Compound	Space group	Case	Theory	Remark	Electron affinity (EA) [eV]
CdSn2O2Br2	-	N substituting for O in a sheet, 16.7% N	DFT (PBEsol)	-	5.5
PbVAsO6(11-20) surface	P312, No. 149	5.0 Å film	HISS+SOC	-	4.6
LaTlI	P-3m1, No. 164	nanosheet, 2 layers	HSEsol	-	3.6
Sc2InN3(100) surface	P4/nmm, No. 129	9.6 Å film	HSE06 hybrid DFT	-	3.2
ZrSeTe	P6_3mc, No. 186	nanosheet, 3 layers	r2SCAN meta-GGA	-	5.0
BaMnP2S8(10-10) surface	P-3, No. 147	10.0 Å film	DFT-LDA	-	5.6
ordered In0.4Al0.6P0.4As0.6(100) surface	C2, No. 5	18.2 Å film	r2SCAN meta-GGA	-	3.4
SnPt2O6	-	neutral V_O defect (next to 1 Pt and 2 Sn) in a sheet, 27-atom cell	r2SCAN meta-GGA	doubtful	5.4
Pb3CdSSe3(010) surface	Cm, No. 8	4.2 Å film	HLE16	-	3.4
KHBr2(100) surface	I4/mcm, No. 140	14.5 Å film	r2SCAN meta-GGA	-	1.7
LiBa2CuP2(11-20) surface	P-6m2, No. 187	4.3 Å film	DFT-LDA	-	2.0
BaPdCl4	Pbcn	(010) surface, 6.2 Å film	DFT (PBEsol)	-	4.3
ordered Ga0.75Al0.25N(11-20) surface	R3m, No. 160	7.9 Å film	optB88-vdW	-	4.0
Cs2MoOF5	-	(100) film, about 10 Å thick ({110} on the underlying cubic axes), with Br for the outermost F	HSE12	-	3.6
InCdBr3(010) surface	Pnma, No. 62	8.1 Å film	DFT (PBEsol)	-	3.1
ordered In0.8Ga0.2As(100) surface	I-4, No. 82	14.2 Å film	HSE06 hybrid DFT	-	3.6
SnPt2Se6	P-31m	sheet, 2 layers	HSEsol	-	4.3
strontium trisulfide(100) surface	Aea2, No. 41	13.5 Å film	r2SCAN meta-GGA	-	3.2
Sr4O3F2(110) surface	C2/m, No. 12	10.2 Å film	DFT-LDA	-	1.9
IrPTe(010) surface	Pca2_1, No. 29	6.1 Å film	SCAN+rVV10	-	4.3
ordered GeS0.4Se0.4Te0.2(11-20) surface	R3m, No. 160	7.8 Å film	r2SCAN meta-GGA	-	3.9
GaTaO4	C2/m	(110) surface, 7.2 Å film	MS-PBEl	-	2.9
CaSbO4(100) surface	P-1, No. 2	15.4 Å film	DFT (PBEsol)	-	4.5
ordered GaTe0.25S0.75	Cm, No. 8	nanosheet, 1 layer	HSE06+D3	doubtful	3.4